Calculated properties

When the reaction Si3H8 → SiH(SiH3)2* + H* on bare Si(100), with buckled dimers (p(2×2)) (1.18 nm² cell) is calculated with r²SCAN+rVV10 (remark: an unconfirmed saddle; the saddle may be that of another motion), the Si-Si distance at the transition state (a bond that the reaction forms) is 3.46 Å, the H-Si distance at the transition state (a bond that the reaction forms) is 1.75 Å, the Si-H distance at the transition state (a bond that the reaction breaks) is 1.58 Å and the lower bound on the transition state's imaginary frequency is 36 cm-1.